First-principles data

Ti₂Ta₂Ru₃Cu (R3m), Pt-on-Cu substitution, 1 in every 4 substituted by GGA-PBEsol -> substitution energy -1.0 eV
Na3ScF6 (P21/c), Se substituting for F (site 1 of 3), 1 in 24 by vdW-DF2 (remark: doubtful: it includes the strain energy of another functional's geometry) -> substitution energy 6.5 eV